Calculated properties

Formula & Case & Method & Remark & Result \\
\hline
*CH3CH2I → *C2H5 + *I on CO*-precovered Ru(0001), 9.8 CO* nm⁻² & surface cell area 1.02 nm² & harmonic transition-state theory on RPBE//rev-vdW-DF2 & the reactant is unbound in this method, so this means little & log₁₀ of the forward rate constant k_f (s⁻¹) at 200 °C 1.8; log₁₀ of the forward rate constant k_f (s⁻¹) at 300 °C 3.7; log₁₀ of the forward rate constant k_f (s⁻¹) at 400 °C 5.0 \\
CCHCH2O* + O* -> CCHCHO* + OH* on Pt (111) & - & harmonic transition-state theory on rev-vdW-DF2 & this method missed its lab check on barriers & log10 of the forward rate coefficient in s⁻¹ per surface site at 200 °C, for unit coverages of the reactants 2.1; log10 of the forward rate coefficient in s⁻¹ per surface site at 300 °C, for unit coverages of the reactants 4.0; log10 of the forward rate coefficient in s⁻¹ per surface site at 400 °C, for unit coverages of the reactants 5.4; log10 of the reverse reaction rate per site in s⁻¹ at unit coverages and 300 °C -1.6 \\
reaction SiH2I2* → SiHI2* + H* on Si-terminated CoSi2(111) precovered with 3.6 CO per nm² & surface cell area 1.12 nm² & harmonic transition-state theory on optB88-vdW//rev-vdW-DF2 & the same calculation in rev-vdW-DF2 missed its lab check on clean surfaces' barriers & log₁₀ of the forward rate constant k_f (s⁻¹) at 200 °C 5.4; log₁₀ of the forward rate constant k_f (s⁻¹) at 300 °C 6.6; log₁₀ of the forward rate constant k_f (s⁻¹) at 400 °C 7.5; log10 of the reverse reaction rate per site in s⁻¹ at unit coverages and 300 °C 2.8; log10 of the reactive sticking coefficient at 300 °C, neglecting site blocking by the layer -4.1 \\
the reaction SiBrCH3* → SiCH3* + Br* on Mo(110) & - & harmonic transition-state theory on RPBE//rev-vdW-DF2 & the saddle is mainly another motion than the bond's breaking & log₁₀ of the forward rate constant k_f (s⁻¹) at 200 °C 12.1; log₁₀ of the forward rate constant k_f (s⁻¹) at 300 °C 12.1; log₁₀ of the forward rate constant k_f (s⁻¹) at 400 °C 12.2 \\
dissociation of adsorbed MoOBr into adsorbed MoBr and adsorbed O on the Si-terminated (110) surface of Mo3Si precovered with 8.9 O per nm² & surface cell area 1.35 nm² & harmonic transition-state theory on r2SCAN+rVV10//rev-vdW-DF2 & the same calculation in rev-vdW-DF2 missed its lab check on clean surfaces' barriers; the surface itself rearranges; the layer has a lower arrangement that the search missed; the layer rearranges into a higher form than its reference, and a lower one may exist & log₁₀ of the forward rate constant k_f (s⁻¹) at 200 °C 5.6; log₁₀ of the forward rate constant k_f (s⁻¹) at 300 °C 6.9; log₁₀ of the forward rate constant k_f (s⁻¹) at 400 °C 7.8 \\
breakdown of CCCHCHCC already adsorbed on rhodium (100) into CCHCHCC* and adsorbed C & - & harmonic transition-state theory on optB88-vdW//rev-vdW-DF2 & the same calculation in rev-vdW-DF2 missed its lab check on barriers & log₁₀ of the forward rate constant k_f (s⁻¹) at 200 °C 0.0; log₁₀ of the forward rate constant k_f (s⁻¹) at 300 °C 2.4; log₁₀ of the forward rate constant k_f (s⁻¹) at 400 °C 4.1; log10 of the reverse reaction rate per site in s⁻¹ at unit coverages and 300 °C 0.1 \\
scission of surface-bound CH3C into surface-bound CH3 and a carbon adatom on the Al termination of NiAl(100) & - & harmonic transition-state theory on rev-vdW-DF2 & this method missed its lab check on barriers & log₁₀ of the forward rate constant k_f (s⁻¹) at 200 °C -1.9; log₁₀ of the forward rate constant k_f (s⁻¹) at 300 °C 0.7; log₁₀ of the forward rate constant k_f (s⁻¹) at 400 °C 2.5; log10 of the reverse reaction rate per site in s⁻¹ at unit coverages and 300 °C -5.3 \\
the reaction CHC(O)CO* → CHC(C)O* + O* on Ir(100) & - & harmonic transition-state theory on optB88-vdW//rev-vdW-DF2 & the same calculation in rev-vdW-DF2 missed its lab check on barriers & log₁₀ of the forward rate constant k_f (s⁻¹) at 200 °C 4.3; log₁₀ of the forward rate constant k_f (s⁻¹) at 300 °C 5.7; log₁₀ of the forward rate constant k_f (s⁻¹) at 400 °C 6.8; log10 of the reverse reaction rate per site in s⁻¹ at unit coverages and 300 °C 5.3 \\
surface reaction NiCl2* → NiCl* + Cl* on nickel-terminated δ-Ni2Si(100) (axes b < a < c) precovered with 11.5 hydrogen atoms/nm² & surface cell area 1.05 nm² & harmonic transition-state theory on r2SCAN+rVV10//rev-vdW-DF2 & the same calculation in rev-vdW-DF2 missed its lab check on clean surfaces' barriers & log₁₀ of the forward rate constant k_f (s⁻¹) at 200 °C 8.8; log₁₀ of the forward rate constant k_f (s⁻¹) at 300 °C 9.6; log₁₀ of the forward rate constant k_f (s⁻¹) at 400 °C 10.1; log10 of the reactive sticking coefficient at 300 °C, neglecting site blocking by the layer 0.0 \\
reaction TiCpCl3* → TiCpCl2* + Cl* on Al-terminated γ-TiAl(110) precovered with 6.6 H per nm² & surface cell area 1.37 nm² & harmonic transition-state theory on r2SCAN+rVV10//rev-vdW-DF2 & the same calculation in rev-vdW-DF2 missed its lab check on clean surfaces' barriers; the energy of spin polarization is rev-vdW-DF2's; the layer rearranges into a lower form than its reference; counts from the reactant's rearranged layer; the top may be too high, as its layer is in a higher form than the reactant's; the slab's lower magnetic state isn't used; may be too fast, as any rise to the separated fragments isn't counted & log₁₀ of the forward rate constant k_f (s⁻¹) at 200 °C 11.9; log₁₀ of the forward rate constant k_f (s⁻¹) at 300 °C 12.0; log₁₀ of the forward rate constant k_f (s⁻¹) at 400 °C 12.1 \\
the reaction [CH3][N]1[SiH]2[N]([CH3])[C]12[CH3]* → [CH3][N]1[Si]2[N]([CH3])[C]12[CH3]* + H* on Ni/Si-terminated NiSi(010) (axes b < a < c) & - & harmonic transition-state theory on rev-vdW-DF2 & this method missed its lab check on barriers; a pose with a barely broken bond is lower; it probably has a faster way to split & log₁₀ of the forward rate constant k_f (s⁻¹) at 200 °C 10.1; log₁₀ of the forward rate constant k_f (s⁻¹) at 300 °C 11.3; log₁₀ of the forward rate constant k_f (s⁻¹) at 400 °C 12.1 \\
cyclo[CH(SiI2)CHCHCHCH]* → (Cp)* + SiI2* on the Sc/Si-terminated ScSi(010) surface (axes c < a < b) & - & harmonic transition-state theory on RPBE//rev-vdW-DF2 & a reactant or product has no intact minimum; further bonds break past the saddle & log₁₀ of the forward rate constant k_f (s⁻¹) at 200 °C 9.0; log₁₀ of the forward rate constant k_f (s⁻¹) at 300 °C 9.8; log₁₀ of the forward rate constant k_f (s⁻¹) at 400 °C 10.3 \\
elementary step CH3N* + * → CH3* + N* on Ni2Al3(10-11) with Al termination & - & harmonic transition-state theory on rev-vdW-DF2 & this method missed its lab check on barriers & log₁₀ of the forward rate constant k_f (s⁻¹) at 200 °C -0.8; log₁₀ of the forward rate constant k_f (s⁻¹) at 300 °C 1.9; log₁₀ of the forward rate constant k_f (s⁻¹) at 400 °C 3.8; log10 of the reverse reaction rate per site in s⁻¹ at unit coverages and 300 °C -9.6 \\
the reaction TiCpCl3* → TiCpCl2* + Cl* on Si-terminated C54-TiSi2(111) precovered with 5.1 I per nm² & 1.36 nm² cell & harmonic transition-state theory on optB88-vdW//rev-vdW-DF2 & the same calculation in rev-vdW-DF2 missed its lab check on clean surfaces' barriers; may be too fast, as any rise to the separated fragments isn't counted & log₁₀ of the forward rate constant k_f (s⁻¹) at 200 °C 5.8; log₁₀ of the forward rate constant k_f (s⁻¹) at 300 °C 6.8; log₁₀ of the forward rate constant k_f (s⁻¹) at 400 °C 7.6 \\
the reaction SiH4* → SiH3* + H* on Si-terminated PtSi(011) (axes b < a < c) precovered with 3.8 CH3 per nm² & 1.58 nm² cell & harmonic transition-state theory on r2SCAN+rVV10//rev-vdW-DF2 & the same calculation in rev-vdW-DF2 missed its lab check on clean surfaces' barriers & log₁₀ of the forward rate constant k_f (s⁻¹) at 200 °C 7.0; log₁₀ of the forward rate constant k_f (s⁻¹) at 300 °C 7.8; log₁₀ of the forward rate constant k_f (s⁻¹) at 400 °C 8.3; log10 of the reverse reaction rate per site in s⁻¹ at unit coverages and 300 °C -4.2; log10 of the reactive sticking coefficient at 300 °C, neglecting site blocking by the layer -3.8 \\
CH2C(CH2)N* → CH2C(CH)N* + H* step on the (001) face of Al/Cu-terminated η2-CuAl, indexed with b < c < a & - & harmonic transition-state theory on r2SCAN+rVV10//rev-vdW-DF2 & the same calculation in rev-vdW-DF2 missed its lab check on barriers & log₁₀ of the forward rate constant k_f (s⁻¹) at 200 °C -8.5; log₁₀ of the forward rate constant k_f (s⁻¹) at 300 °C -4.7; log₁₀ of the forward rate constant k_f (s⁻¹) at 400 °C -2.0 \\
CH3NC(CH3)O* + O* -> CH3C(O)NCH2* + OH* on Cu (111) & - & harmonic transition-state theory on optB88-vdW//rev-vdW-DF2 & the same calculation in rev-vdW-DF2 missed its lab check on barriers & log10 of the forward rate coefficient in s⁻¹ per surface site at 200 °C, for unit coverages of the reactants 2.5; log10 of the forward rate coefficient in s⁻¹ per surface site at 300 °C, for unit coverages of the reactants 4.2; log10 of the forward rate coefficient in s⁻¹ per surface site at 400 °C, for unit coverages of the reactants 5.4; log10 of the reverse reaction rate per site in s⁻¹ at unit coverages and 300 °C 6.5 \\
the reaction H2* → 2 H* on Al-terminated Al3Ta(110) precovered with 8.6 Cl per nm² & 1.4 nm² cell & harmonic transition-state theory on RPBE//rev-vdW-DF2 & the surface itself rearranges; the layer has a lower arrangement that the search missed; may include a further rebuilding of the surface; the saddle is mainly another motion than the bond's breaking & log₁₀ of the forward rate constant k_f (s⁻¹) at 200 °C 0.5; log₁₀ of the forward rate constant k_f (s⁻¹) at 300 °C 2.2; log₁₀ of the forward rate constant k_f (s⁻¹) at 400 °C 3.5 \\
reaction Ir(CO)2* → Ir(CO)* + CO* on Si-terminated IrSi(011) (axes b < a < c) precovered with 15.3 Si per nm² & surface cell area 1.57 nm² & harmonic transition-state theory on RPBE//rev-vdW-DF2 & the surface itself rearranges; the layer rearranges into a lower form than its reference; an adsorbed state may be short-lived; the barrier may be too high, as the path starts above the reactants' lowest state; the layer is metastable & log₁₀ of the forward rate constant k_f (s⁻¹) at 200 °C 2.0; log₁₀ of the forward rate constant k_f (s⁻¹) at 300 °C 3.8; log₁₀ of the forward rate constant k_f (s⁻¹) at 400 °C 5.1; log10 of the reverse reaction rate per site in s⁻¹ at unit coverages and 300 °C 11.4 \\
Al(CH3)2Cl* → Al(CH3)2* + Cl* on I-precovered Al/Sc-terminated Al3Sc(111) (5.2 I/nm²) & surface cell area 1.16 nm² & harmonic transition-state theory on RPBE//rev-vdW-DF2 & the layer rearranges into a higher form than its reference, and a lower one may exist; the saddle has no imaginary mode on a rigid slab; may be too fast, as any rise to the separated fragments isn't counted; the reactant is unbound in this method, so this means little & log₁₀ of the forward rate constant k_f (s⁻¹) at 200 °C 7.8; log₁₀ of the forward rate constant k_f (s⁻¹) at 300 °C 8.6; log₁₀ of the forward rate constant k_f (s⁻¹) at 400 °C 9.2 \\
dissociation of adsorbed B2 into 2 adsorbed B atoms on Co/Si-terminated CoSi(100) & - & harmonic transition-state theory on r2SCAN+rVV10//rev-vdW-DF2 & the same calculation in rev-vdW-DF2 missed its lab check on barriers; the surface itself rearranges; the saddle has no imaginary mode on a rigid slab; the slab's lower magnetic state isn't used & log₁₀ of the forward rate constant k_f (s⁻¹) at 200 °C -5.8; log₁₀ of the forward rate constant k_f (s⁻¹) at 300 °C -2.5; log₁₀ of the forward rate constant k_f (s⁻¹) at 400 °C -0.1 \\
reaction SiHCl3* → SiCl3* + H* on Si-terminated MnP-type RhSi(011) (axes b < a < c) precovered with 10.1 F per nm² & surface cell area 1.58 nm² & harmonic transition-state theory on r2SCAN+rVV10//rev-vdW-DF2 & the same calculation in rev-vdW-DF2 missed its lab check on clean surfaces' barriers; the surface itself rearranges; the layer rearranges into a lower form than its reference; the layer has a lower arrangement that the search missed; counts from the reactant's rearranged layer; the top may be too high, as its layer is in a higher form than the reactant's; may include a further rebuilding of the surface; may be too fast, as any rise to the separated fragments isn't counted & log₁₀ of the forward rate constant k_f (s⁻¹) at 200 °C 5.8; log₁₀ of the forward rate constant k_f (s⁻¹) at 300 °C 6.8; log₁₀ of the forward rate constant k_f (s⁻¹) at 400 °C 7.6 \\
the reaction TaH(NH2)Cp2* → TaHCp2* + NH2* on N-terminated ε-TaN(10-11) & - & harmonic transition-state theory on r2SCAN+rVV10//rev-vdW-DF2 & the same calculation in rev-vdW-DF2 missed its lab check on barriers; an adsorbate's ring lies on the surface, and has nearly left its metal & log₁₀ of the forward rate constant k_f (s⁻¹) at 200 °C 1.3; log₁₀ of the forward rate constant k_f (s⁻¹) at 300 °C 3.5; log₁₀ of the forward rate constant k_f (s⁻¹) at 400 °C 5.1; log10 of the reverse reaction rate per site in s⁻¹ at unit coverages and 300 °C -8.8 \\
the reaction Hf(CH3O)(MeCp)2(CH3)(NH)* → Hf(CH3O)(MeCp)2(CH3)* + NH* on Hf/N-terminated HfN(100) & - & harmonic transition-state theory on r2SCAN+rVV10//rev-vdW-DF2 & the same calculation in rev-vdW-DF2 missed its lab check on barriers & log₁₀ of the forward rate constant k_f (s⁻¹) at 200 °C -5.4; log₁₀ of the forward rate constant k_f (s⁻¹) at 300 °C -2.3; log₁₀ of the forward rate constant k_f (s⁻¹) at 400 °C -0.1; log10 of the reverse reaction rate per site in s⁻¹ at unit coverages and 300 °C -1.3 \\
adsorbed CH3CHCH3 → adsorbed CH3CCH3 + adsorbed H on θ-CuAl2(101) with Al/Cu termination & - & harmonic transition-state theory on RPBE//rev-vdW-DF2 & - & log₁₀ of the forward rate constant k_f (s⁻¹) at 200 °C -1.2; log₁₀ of the forward rate constant k_f (s⁻¹) at 300 °C 1.2; log₁₀ of the forward rate constant k_f (s⁻¹) at 400 °C 2.9; log10 of the reverse reaction rate per site in s⁻¹ at unit coverages and 300 °C 7.3 \\
reaction AlH3(N(CH3)3)* → AlH2(N(CH3)3)* + H* on Al-terminated RuAl(100) precovered with 1.9 chd per nm² & 1.61 nm² cell, chd: 1,3-cyclohexadiene & harmonic transition-state theory on rev-vdW-DF2 & this method missed its lab check on clean surfaces' barriers; may be too fast, as any rise to the separated fragments isn't counted & log₁₀ of the forward rate constant k_f (s⁻¹) at 200 °C 5.9; log₁₀ of the forward rate constant k_f (s⁻¹) at 300 °C 7.2; log₁₀ of the forward rate constant k_f (s⁻¹) at 400 °C 8.1; log10 of the reactive sticking coefficient at 300 °C, neglecting site blocking by the layer 0.0 \\
reaction Al(C2H5)(Cp)* → Al(Cp)* + C2H5* on Al-terminated D023-ZrAl3(110) & - & harmonic transition-state theory on rev-vdW-DF2 & this method missed its lab check on barriers; no saddle, as the path falls straight to the products & log₁₀ of the forward rate constant k_f (s⁻¹) at 200 °C 12.8; log₁₀ of the forward rate constant k_f (s⁻¹) at 300 °C 12.8; log₁₀ of the forward rate constant k_f (s⁻¹) at 400 °C 12.7; log10 of the reverse reaction rate per site in s⁻¹ at unit coverages and 300 °C 11.1 \\
the reaction SiClF* → SiCl* + F* on Si-terminated ZrSi2(021) (axes c < a < b) & - & harmonic transition-state theory on RPBE//rev-vdW-DF2 & - & log₁₀ of the forward rate constant k_f (s⁻¹) at 200 °C 5.6; log₁₀ of the forward rate constant k_f (s⁻¹) at 300 °C 6.9; log₁₀ of the forward rate constant k_f (s⁻¹) at 400 °C 7.7; log10 of the reverse reaction rate per site in s⁻¹ at unit coverages and 300 °C 4.4 \\
I transfer to the surface (SiH2I2* → SiH2I* + I*) on the Si-terminated NbSi2(10-12) slab with a preadsorbed Cl layer of 9.1 atoms nm⁻² & surface cell area 1.53 nm² & harmonic transition-state theory on r2SCAN+rVV10//rev-vdW-DF2 & the same calculation in rev-vdW-DF2 missed its lab check on clean surfaces' barriers; the surface itself rearranges; the layer rearranges into a lower form than its reference; it may split as it lands; the layer has a lower arrangement that the search missed; counts from the reactant's rearranged layer; the top may be too high, as its layer is in a higher form than the reactant's; the search may have missed a lower arrangement of the layer; may include a further rebuilding of the surface & log₁₀ of the forward rate constant k_f (s⁻¹) at 200 °C -21.7; log₁₀ of the forward rate constant k_f (s⁻¹) at 300 °C -15.9; log₁₀ of the forward rate constant k_f (s⁻¹) at 400 °C -11.7 \\
the reaction SiBr2Cl2* → SiBrCl2* + Br* on Si-terminated HfSi(210) (axes b < c < a) & - & harmonic transition-state theory on rev-vdW-DF2 & this method missed its lab check on barriers & log₁₀ of the forward rate constant k_f (s⁻¹) at 200 °C 11.1; log₁₀ of the forward rate constant k_f (s⁻¹) at 300 °C 11.4; log₁₀ of the forward rate constant k_f (s⁻¹) at 400 °C 11.6; log10 of the reverse reaction rate per site in s⁻¹ at unit coverages and 300 °C -9.3; log10 γ at 300 °C, γ = reaction probability per gas-surface collision 0.0 \\
NiHCl* + H* -> NiCl* + H2* on Ni (111) & - & harmonic transition-state theory on RPBE//rev-vdW-DF2 & - & log10 of the forward rate coefficient in s⁻¹ per surface site at 200 °C, for unit coverages of the reactants 3.4; log10 of the forward rate coefficient in s⁻¹ per surface site at 300 °C, for unit coverages of the reactants 5.3; log10 of the forward rate coefficient in s⁻¹ per surface site at 400 °C, for unit coverages of the reactants 6.6; log10 of the reverse reaction rate per site in s⁻¹ at unit coverages and 300 °C 12.1 \\
the reaction W(C2H5)F* → WF* + C2H5* on W(110) & - & harmonic transition-state theory on r2SCAN+rVV10//rev-vdW-DF2 & the same calculation in rev-vdW-DF2 missed its lab check on barriers & log₁₀ of the forward rate constant k_f (s⁻¹) at 200 °C 4.2; log₁₀ of the forward rate constant k_f (s⁻¹) at 300 °C 5.7; log₁₀ of the forward rate constant k_f (s⁻¹) at 400 °C 6.8; log10 of the reverse reaction rate per site in s⁻¹ at unit coverages and 300 °C 4.5 \\